Computed values

We ran Boltzmann equation in r2SCAN on scandium aluminate [R3m, No. 160] (temperature: 300, grain: 20) and found that its lattice thermal conductivity (κ_xx + κ_yy + κ_zz)/3 at 300 K (r2SCAN, BTE) is 21.26 W/(m·K), its smallest principal value of the lattice thermal conductivity tensor at 300 K from the Boltzmann transport equation with r²SCAN is 18.62 W/(m·K), its ratio of largest to smallest principal lattice thermal conductivity at 300 K from the phonon Boltzmann equation at the r²SCAN level is 1.21, its mean relative phonon linewidth at 300 K (BTE, r2SCAN) is 1.50 %, its ratio of coherence conductivity κ_c to total lattice thermal conductivity κ_L at 300 K (BTE with the r2SCAN functional) is 1.00 % and its r2SCAN orientationally averaged lattice thermal conductivity κ_lat for 20 nm grains at 300 K is 7.6 W/(m·K).
When 2H-cuprous aluminate (temperature: 300) is calculated with Boltzmann equation in r2SCAN, the lattice thermal conductivity (κ_xx + κ_yy + κ_zz)/3 at 300 K (r2SCAN, BTE) is 64.57 W/(m·K), the smallest principal value of the lattice thermal conductivity tensor at 300 K from the Boltzmann transport equation with r²SCAN is 55.61 W/(m·K), the ratio of largest to smallest principal lattice thermal conductivity at 300 K from the phonon Boltzmann equation at the r²SCAN level is 1.48, the mean relative phonon linewidth at 300 K (BTE, r2SCAN) is 1.61 % and the ratio of coherence conductivity κ_c to total lattice thermal conductivity κ_L at 300 K (BTE with the r2SCAN functional) is 0.34 %. Experimentally, CuAlO2 (delafossite, R-3m) has a thermal conductivity of 3.5 W/(m K) (298 K).
When Ag3NbSe4 [P-43m] (temperature: 300) is calculated with Boltzmann equation in r2SCAN+rVV10, the lattice thermal conductivity (κ_xx + κ_yy + κ_zz)/3 at 300 K (r2SCAN, BTE) is 1.61 W/(m·K), the smallest principal value of the lattice thermal conductivity tensor at 300 K from the Boltzmann transport equation with r²SCAN is 1.61 W/(m·K), the ratio of largest to smallest principal lattice thermal conductivity at 300 K from the phonon Boltzmann equation at the r²SCAN level is 1.00, the mean relative phonon linewidth at 300 K (BTE, r2SCAN) is 2.90 % and the ratio of coherence conductivity κ_c to total lattice thermal conductivity κ_L at 300 K (BTE with the r2SCAN functional) is 4.11 %.
We ran Boltzmann equation in r2SCAN+rVV10 on Ga1 Rb1 Sb4 [Pnma, No. 62] (temperature: 300) and found that its lattice thermal conductivity (κ_xx + κ_yy + κ_zz)/3 at 300 K (r2SCAN, BTE) is 1.70 W/(m·K), its smallest principal value of the lattice thermal conductivity tensor at 300 K from the Boltzmann transport equation with r²SCAN is 0.76 W/(m·K), its ratio of largest to smallest principal lattice thermal conductivity at 300 K from the phonon Boltzmann equation at the r²SCAN level is 4.56, its mean relative phonon linewidth at 300 K (BTE, r2SCAN) is 1.08 % and its ratio of coherence conductivity κ_c to total lattice thermal conductivity κ_L at 300 K (BTE with the r2SCAN functional) is 4.23 %.
When Ni1 Pt3 S4 [P4_2/m, No. 84] (temperature: 300) is calculated with Boltzmann equation in r2SCAN, the lattice thermal conductivity (κ_xx + κ_yy + κ_zz)/3 at 300 K (r2SCAN, BTE) is 26.79 W/(m·K), the smallest principal value of the lattice thermal conductivity tensor at 300 K from the Boltzmann transport equation with r²SCAN is 23.81 W/(m·K), the ratio of largest to smallest principal lattice thermal conductivity at 300 K from the phonon Boltzmann equation at the r²SCAN level is 1.19, the average frequency-normalised phonon broadening at 300 K at the r2SCAN level is 0.2 % and the ratio of coherence conductivity κ_c to total lattice thermal conductivity κ_L at 300 K (BTE with the r2SCAN functional) is 0.44 %.
When N2 W1 Zn1 [P6_3mc, No. 186] (temperature: 300) is calculated with Boltzmann equation in r2SCAN (remark: without scattering by electrons), the lattice thermal conductivity (κ_xx + κ_yy + κ_zz)/3 at 300 K (r2SCAN, BTE) is 24.10 W/(m·K), the lowest directional κ_L at 300 K (r2SCAN) is 12.13 W/(m·K) and the κ_L,max/κ_L,min (r2SCAN, 300 K) is 2.5.
We ran Boltzmann equation in r2SCAN on barium nickelate [Pnma, No. 62] (temperature: 300) and found that its lattice thermal conductivity (κ_xx + κ_yy + κ_zz)/3 at 300 K (r2SCAN, BTE) is 15.78 W/(m·K), its lowest directional κ_L at 300 K (r2SCAN) is 3.23 W/(m·K), its κ_L,max/κ_L,min (r2SCAN, 300 K) is 12.6, its average frequency-normalised phonon broadening at 300 K at the r2SCAN level is 1.3 % and its ratio of coherence conductivity κ_c to total lattice thermal conductivity κ_L at 300 K (BTE with the r2SCAN functional) is 3.04 %.
When molybdenum sulfide selenide [P-6m2, No. 187] (temperature: 300) is calculated with Boltzmann equation in r2SCAN+D4, the lattice thermal conductivity (κ_xx + κ_yy + κ_zz)/3 at 300 K (r2SCAN, BTE) is 46.66 W/(m·K), the smallest principal value of the lattice thermal conductivity tensor at 300 K from the Boltzmann transport equation with r²SCAN is 1.15 W/(m·K), the r2SCAN+rVV10 anisotropy ratio (max/min) of the lattice thermal conductivity at 300 K is 60.4, the r2SCAN+vdW average phonon linewidth-to-frequency ratio at 300 K is 0.3 % and the ratio of coherence conductivity κ_c to total lattice thermal conductivity κ_L at 300 K (BTE with the r2SCAN functional) is 0.00 %.
When CrBO3 [R-3c] (temperature: 300, grain: 20) is calculated with Boltzmann equation in r2SCAN (remark: without scattering by spins), the lattice thermal conductivity (κ_xx + κ_yy + κ_zz)/3 at 300 K (r2SCAN, BTE) is 49.01 W/(m·K), the smallest principal value of the lattice thermal conductivity tensor at 300 K from the Boltzmann transport equation with r²SCAN is 45.52 W/(m·K), the ratio of largest to smallest principal lattice thermal conductivity at 300 K from the phonon Boltzmann equation at the r²SCAN level is 1.12 and the r2SCAN orientationally averaged lattice thermal conductivity κ_lat for 20 nm grains at 300 K is 13.1 W/(m·K).
When Au2 Hf1 Mg1 S4 [P2/m, No. 10] (temperature: 300) is calculated with Boltzmann equation in r2SCAN, the lattice thermal conductivity (κ_xx + κ_yy + κ_zz)/3 at 300 K (r2SCAN, BTE) is 3.51 W/(m·K), the lowest directional κ_L at 300 K (r2SCAN) is 2.20 W/(m·K), the κ_L,max/κ_L,min (r2SCAN, 300 K) is 2.3, the average frequency-normalised phonon broadening at 300 K at the r2SCAN level is 3.0 % and the ratio of coherence conductivity κ_c to total lattice thermal conductivity κ_L at 300 K (BTE with the r2SCAN functional) is 4.58 %.
When Ca1 Co2 Ru3 Sb6 Ta2 Ti1 V2 [P3m1, No. 156] (temperature: 300) is calculated with Boltzmann equation in r2SCAN, the lattice thermal conductivity (κ_xx + κ_yy + κ_zz)/3 at 300 K (r2SCAN, BTE) is 6.96 W/(m·K), the smallest principal value of the lattice thermal conductivity tensor at 300 K from the Boltzmann transport equation with r²SCAN is 2.99 W/(m·K), the ratio of largest to smallest principal lattice thermal conductivity at 300 K from the phonon Boltzmann equation at the r²SCAN level is 2.99, the mean relative phonon linewidth at 300 K (BTE, r2SCAN) is 0.62 % and the ratio of coherence conductivity κ_c to total lattice thermal conductivity κ_L at 300 K (BTE with the r2SCAN functional) is 2.35 %.
We ran Boltzmann equation in r2SCAN on yttrium oxycarbonate [Cmcm, No. 63] (temperature: 300) and found that its lattice thermal conductivity (κ_xx + κ_yy + κ_zz)/3 at 300 K (r2SCAN, BTE) is 3.52 W/(m·K), its lowest directional κ_L at 300 K (r2SCAN) is 3.10 W/(m·K), its ratio of largest to smallest principal lattice thermal conductivity at 300 K from the phonon Boltzmann equation at the r²SCAN level is 1.24, its mean relative phonon linewidth at 300 K (BTE, r2SCAN) is 5.03 % and its ratio of coherence conductivity κ_c to total lattice thermal conductivity κ_L at 300 K (BTE with the r2SCAN functional) is 11.83 %.
We ran Boltzmann equation in r2SCAN on Pb2Si3O6(TeO3)2 [P213] (temperature: 300) and found that its lattice thermal conductivity (κ_xx + κ_yy + κ_zz)/3 at 300 K (r2SCAN, BTE) is 1.64 W/(m·K), its smallest principal value of the lattice thermal conductivity tensor at 300 K from the Boltzmann transport equation with r²SCAN is 1.64 W/(m·K), its ratio of largest to smallest principal lattice thermal conductivity at 300 K from the phonon Boltzmann equation at the r²SCAN level is 1.00, its average frequency-normalised phonon broadening at 300 K at the r2SCAN level is 2.9 % and its ratio of coherence conductivity κ_c to total lattice thermal conductivity κ_L at 300 K (BTE with the r2SCAN functional) is 28.55 %.
When Cu2 O4 Ra1 [Cmmm, No. 65] (temperature: 300) is calculated with Boltzmann equation in r2SCAN, the lattice thermal conductivity (κ_xx + κ_yy + κ_zz)/3 at 300 K (r2SCAN, BTE) is 11.43 W/(m·K), the lowest directional κ_L at 300 K (r2SCAN) is 3.66 W/(m·K), the κ_L,max/κ_L,min (r2SCAN, 300 K) is 7, the average frequency-normalised phonon broadening at 300 K at the r2SCAN level is 1.5 % and the ratio of coherence conductivity κ_c to total lattice thermal conductivity κ_L at 300 K (BTE with the r2SCAN functional) is 2.07 %.
We ran Boltzmann equation in r2SCAN+rVV10 on Cu3 S3 Se1 V1 [R3m, No. 160] (temperature: 300, grain: 50) and found that its lattice thermal conductivity (κ_xx + κ_yy + κ_zz)/3 at 300 K (r2SCAN, BTE) is 10.74 W/(m·K), its smallest principal value of the lattice thermal conductivity tensor at 300 K from the Boltzmann transport equation with r²SCAN is 10.33 W/(m·K), its ratio of largest to smallest principal lattice thermal conductivity at 300 K from the phonon Boltzmann equation at the r²SCAN level is 1.12, its mean relative phonon linewidth at 300 K (BTE, r2SCAN) is 1.18 %, its ratio of coherence conductivity κ_c to total lattice thermal conductivity κ_L at 300 K (BTE with the r2SCAN functional) is 0.61 % and its r²SCAN+rVV10 κ_l,avg at T = 300 K and grain size d = 50 nm is 3.2 W/(m·K).
When Sc2GeS5 [Imm2] (temperature: 300) is calculated with Boltzmann equation in r2SCAN, the lattice thermal conductivity (κ_xx + κ_yy + κ_zz)/3 at 300 K (r2SCAN, BTE) is 7.15 W/(m·K), the lowest directional κ_L at 300 K (r2SCAN) is 4.20 W/(m·K), the κ_L,max/κ_L,min (r2SCAN, 300 K) is 2.9, the average frequency-normalised phonon broadening at 300 K at the r2SCAN level is 1.4 % and the ratio of coherence conductivity κ_c to total lattice thermal conductivity κ_L at 300 K (BTE with the r2SCAN functional) is 2.40 %.